Computed values

formula, space group, case, theory, remark, result
Zr2Co2Al, P4/mbm, "(100) facet, 3.4 Å thick layer", SOGGA, doubtful: it includes the strain energy of another functional's geometry, surface energy 2.2 J/m²
Sr3NbTi2O9, P-3m1, "neutral titanium-on-strontium antisite defect (TiSr) (site 2 of 2), pure-element reservoirs, 30-atom supercell", HSE06, doubtful: it includes the strain energy of another functional's geometry, defect formation energy 3.7 eV